DFT results

Sr2PtIrO6 [C2/m], (110) surface, ending in half a plane of Pt over O, from the bulk band edges by DFT-HSE06 => electron affinity χ 3.25 eV
barium magnesium titanium oxide (BaMg₂Ti₂O₇) [Imm2], (110) face, terminated by half a plane of Ba, with O beneath, from the bulk band edges by DFT-HSE06 => electron affinity χ 1.37 eV